Calculated properties

According to rev-vdW-DF2//r²SCAN+rVV10, the removal of one surface atom as SiF2(g) on initially bare Si(111), with adatoms and rest atoms (2×2), after adsorbing 3.9 F per nm² (1.53 nm² cell) (remark: not checked against measurements; an upper bound) has a removal energy (at the easiest site found, with any ligands taken from the surface) of 3.48 eV.

At the RPBE//rev-vdW-DF2 level, H2O* + I* -> HI* + OH* on Si/Ti-terminated Ti5Si3 (0001) (remark: not checked against measurements; the program warned about an electronic state) shows a reaction energy (each species adsorbed separately) of 0.88 eV.

According to r²SCAN on HSE06 geometries, the S-S pair (SO–SO) in monoclinic hafnium oxide (P2_1/c, monoclinic) (charge +1, spin 1/2, on the O site with 3 Hf at a mean 2.08 Å and the O site with 3 Hf at a mean 2.08 Å, about C1 symmetry, nucleus: O with 3 Hf at 2.08 to 2.12 Å, 2.6 Å from the atom with the most spin) (remark: this charge is never the stable one) has a quadrupole coupling eQVzz/h of ¹⁷O of -1.00 MHz and a net spin on the atom (in its Voronoi cell) of 0.044 electrons.

According to HSE06, an Au-for-Al substitution (AuAl) in Ga7AlAs8 (F-43m, cubic) (ordered alloy, chemical potentials referenced to the elemental phases) (remark: not checked against measurements) has a formation energy with Fermi level in mid gap of 2.59 eV, a most stable charge with Fermi level in mid gap of -1 e, a formation energy with Fermi level at valence band top (charge 0) of 2.88 eV, a formation energy with Fermi level at valence band top (charge -1) of 3.34 eV and a formation energy with Fermi level at valence band top (charge -2) of 4.22 eV.

At the DD-PBE0 on HSE06 geometries level, the C-Be pair (CO–BeGa) in beta-gallium oxide (C2/m, monoclinic) (charge 0, spin 1/2, on the Ga site with 4 O at a mean 1.84 Å and the O site with 3 Ga at a mean 1.87 Å, about C1 symmetry, nucleus: Ga with 4 O at 1.83 to 1.87 Å, 4.75 Å from the atom with the most spin) (remark: this charge is never the stable one) shows a quadrupole coupling eQVzz/h of ⁶⁹Ga of 19.6 MHz and a net spin on the atom (in its Voronoi cell) of 0.002 electrons.

According to ωB97M-V//ωB97X-D3(BJ), the gas-phase ion-pair formation e⁻ + As(OH)(OiPr)2 → As(OiPr)2⁺ + OH⁻ + e⁻ (remark: not checked against measurements) has a thermochemical threshold energy at 0 K of 8.76 eV.

According to ωB97M-V//ωB97X-D3(BJ), gaseous AsMe2(OSiMe3) (name: dimethyl(trimethylsiloxy)arsine) has a As 4p share of the orbital emptied by vertical ionization of 46 %, a O 2p share of the orbital emptied by vertical ionization of 17 %, a C 2p share of the orbital emptied by vertical ionization of 14 %, a As 4s share of the orbital emptied by vertical ionization of 13 %, a H 1s share of the orbital emptied by vertical ionization of 6 % and a root-mean-square radius of the orbital emptied by vertical ionization of 1.8 Å.

At the r²SCAN+rVV10 level, one triplet O2 molecule in vitreous MgAl2O4 (at one cell's bottleneck, in a ring of 4 Al, 1 Mg and 5 O atoms, centred 1.93 Å from the nearest atom of the undisturbed glass, closest contact O to Al 2.22 Å, at the transition state) (remark: a learned potential made the glass; bonds of the glass change; the search can miss sites where the gas takes an electron or reacts; for the intact gas, which may also react with the glass; the gas is partly an ion, which semilocal DFT favours; some of the gas's spin passes to the glass; one of the path's saddles is unconfirmed, so the barrier may be too low; a lower path may be missing) shows a harmonic wavenumber of the guest with the glass held still (highest mode) of 1230 cm-1, a harmonic wavenumber of the guest with the glass held still (2nd highest mode) of 360 cm-1, a harmonic wavenumber of the guest with the glass held still (3rd highest mode) of 300 cm-1, a harmonic wavenumber of the guest with the glass held still (4th highest mode) of 240 cm-1 and a harmonic wavenumber of the guest with the glass held still (5th highest mode) of 240 cm-1.

At the DLPNO-CCSD(T)/CBS//B3LYP-D4 plus ωB97M-V/SMD solvation level, hydrolytic cleavage of the silicon–oxygen bond of the low-k organosilicate model compound Si(CH3)2(OH)-OH by H3O⁺ in aqueous acid (microsolvated by 3 extra waters, 1 mol/L etchant, associative route) (remark: this method missed its lab check; in ωB97M-V/SMD it lies below a neighboring minimum, so is no barrier from that side; probably too high, as the hydronium must stay beside the bond) shows a Gibbs energy of the first transition state relative to the separated reactants (Si-O forms and H transfer, 25 °C) of 77.9 kJ/mol and a Gibbs energy of the second transition state relative to the separated reactants (Si-O breaks and H transfer, 25 °C) of 76.8 kJ/mol.

According to PBEsol, randomly placed Sb atoms on Ir sites in iridium (Fm-3m, cubic) (12.0 defects per 100 lattice sites) has a density of 20.6 g/cm³ and a volume change from the perfect crystal with as many sites (uncertain by 0.5 points or more) of 4.9 %.

According to r2SCAN, Li_i in amorphous TiN (initially placed in the largest voids and relaxed, averaged over sites) (remark: not checked against measurements; a learned potential made the glass; the glass settled further at some sites; an estimate, as the glass settled further at some sites) has a solution energy (against bulk Li) of -0.42 eV.

At the level of a mean-field microkinetic model on optB88-vdW//rev-vdW-DF2 (worse than guessing on published processes), thermal ALD of NiAl on Al-terminated NiAl(100) from Ni(iPr-dad)2, then AlH3(N(CH3)3) (doses: 10 Pa for 2 s then 100 Pa for 10 s, with 5 s purges, iPr-dad: 1,4-diisopropyl-1,4-diazabutadiene) (remark: this model missed its lab check; the model has no sink for the precursor's carbon, so any that stays limits growth; the cycles deposit an excess of the co-reactant's metal, with solid AlN favoured; the co-reactant alone keeps depositing its own metal) shows a net Al growth per cycle (100 °C) of 1200 atoms/nm², a net Ni growth per cycle (100 °C) of 0.00 atoms/nm², a net Al growth per cycle (200 °C) of 280000 atoms/nm², a net Ni growth per cycle (200 °C) of 0.0073 atoms/nm², a net Al growth per cycle (300 °C) of 2.4e+06 atoms/nm² and a net Ni growth per cycle (300 °C) of 0.00 atoms/nm².

At the HSE06 on r²SCAN geometries level, an In atom (bonded to 6 O at 2.09 to 2.37 Å) in amorphous In-Ga-Zn oxide (In:Ga:Zn = 3:2:1) (defect-free, quenched sample 8) (remark: such values missed their lab check, which had only other elements; a learned potential made the glass) shows a quadrupole coupling C_Q of ¹¹⁵In of -140 MHz.

At the rev-vdW-DF2 level, an ordered monolayer of the alkyne C14H26 (R-C≡CH → RCC* + ½ H2, R = dodecyl) on clean RuAl(110) (remark: not checked against measurements; r2SCAN+rVV10's magnetism here may be an artefact; a small difference, which magnifies errors) shows a reaction energy per added molecule (on going from 3.19 to 3.99 per nm², negative if favourable) of -3.7 eV and a reaction energy per added molecule (on going from 3.99 to 5.32 per nm², negative if favourable) of -2.1 eV.

According to ωB97M-V//ωB97X-D3(BJ), the vapor-phase conversion of Ta(CH3)3Cl2 and GeH4 into TaH(CH3)2Cl2 and GeH3CH3 by exchange of ligands has a Eckart tunneling factor at the highest transition state (100 °C) of 1.1, a Eckart tunneling factor at the highest transition state (200 °C) of 1, a Eckart tunneling factor at the highest transition state (300 °C) of 1 and a Eckart tunneling factor at the highest transition state (400 °C) of 1.

According to LAK on r²SCAN geometries, a Zn atom (bonded to 4 O and 1 H; to 4 O without the defect; 1.84 Å from the defect) at interstitial H (charge -1; as H on metal; nearest metals Zn at 1.6 Å, Zn at 1.8 Å, Zn at 2.6 Å, Ga at 2.9 Å and Ga at 3.4 Å) in amorphous In-Ga-Zn oxide (In:Ga:Zn = 1:3:6) (remark: such values missed their lab check; a learned potential made the glass; usually not the lowest form at this charge; includes a lasting rearrangement of the glass) has a quadrupole coupling C_Q of ⁶⁷Zn of 31.9 MHz.

According to r2SCAN, an O atom (bonded to 3 Ga at 1.88 to 1.96 Å) in amorphous In-Ga mixed oxide with a molar In-to-Ga ratio of 1:5 (defect-free quenched configuration #6) (remark: such values missed their lab check; a learned potential made the glass) has a quadrupole coupling C_Q of ¹⁷O of 5.70 MHz and a field-gradient asymmetry η of 0.29.

According to r2SCAN, B on Ge's site next to P on Ge's site in zinc-blende SiGe (F-43m) (an ordered alloy, charge 0, Cs symmetry, local vibrational mode: the 5th highest of 10) has a harmonic wavenumber of 421 cm-1.

At the B3LYP-D4/C-PCM level, the first transition state in the aqueous oxidation of the Si-Si bond of Si(OH)3-SiH(SiH3)2 (a cluster model of silicon) by H2O2 (3 further explicit waters, etchant at 1 mol/L, multistep oxidation; at this point: Si-O forms and H transfer) shows a Si-Si distance (bond to the leaving group) of 2.357 Å, a magnitude of the imaginary frequency of 300 cm-1, a Si-O distance (forming bond) of 1.972 Å and an angle between the forming bond and the bond to the leaving group of 87 degrees.

At the PW6B95-D3(BJ)//ωB97X-D3(BJ) level, an intermediate in the gas-phase ligand metathesis ScBr3 + In(CH3)3 → Sc(CH3)Br2 + In(CH3)2Br (total spin 0, having both the existing and the new bonds) (remark: not checked against measurements) shows an enthalpy at 298 K relative to the separated reactants of -133.2 kJ/mol.

According to optB88-vdW//rev-vdW-DF2, HCOO adsorbed on the Mo(321) surface precovered with 3.0 × 10^14 (CH3)3CN/cm² (surface cell area 1.67 nm²) (remark: the same calculation in rev-vdW-DF2 missed its lab check on clean surfaces; the layer rearranges into a higher form than its reference, and a lower one may exist; the layer has a lower arrangement that the search missed; the search may have missed a lower arrangement of the layer; the clean surface's cell may differ in width) has a change in adsorption energy from the clean surface (positive if weaker) of 0.07 eV.

According to rev-vdW-DF2, the reaction Zr(CH3O)(MeCp)(CH3)* → Zr(CH3O)(MeCp)* + CH3* on Al-terminated D023-ZrAl3(110) (remark: this method missed its lab check) has an activation barrier from the adsorbed reactant of 0.30 eV.

At the r²SCAN on HSE06 geometries level, F on O's site next to La on Hf's site in HfZrO4 (Pc) (polar orthorhombic phase, Hf and Zr in alternate (001) planes, charge +1, spin 1/2, on the O site with 1 Hf and 2 Zr at a mean 2.11 Å, about C1 symmetry, nucleus: Zr with 7 O at 2.01 to 2.35 Å, 2.11 Å from the atom with the most spin) (remark: a lower, rearranged state exists; the isotropic part lacks core polarization; in a test radical the isotropic part was over 25% off the all-electron value) shows an axial ⁹¹Zr hyperfine coupling b (A∥ = a + 2b) of 0.79 MHz.

At the TASK level, an O vacancy near the HfO2/SiO2/Si0.75Ge0.25(001) interface (Si0.75Ge0.25 strained to Si) (on the amorphous SiO2 side, 1.3 Å from interface 1 between SiO2 and the top (001) face of Si0.75Ge0.25) (remark: one site in one model; one charge is only metastable; the same calculation in HSE06 missed its lab check) shows a transition level above valence band of Si0.75Ge0.25 (+2/+1) of -0.23 eV, a transition level above valence band of Si0.75Ge0.25 (+2/0) of -0.88 eV and a transition level above valence band of Si0.75Ge0.25 (+1/0) of -1.54 eV.